Simulation summary

Bi5Ir2O12 in C2/m, compare: mixture / RPBE / GGA-RPBE atomic volume 15.33 Å^3/atom / RPBE enthalpy of formation ΔH_f at 0 K -0.897 eV per atom / maximum local magnetic moment (RPBE) 0.00 μ_B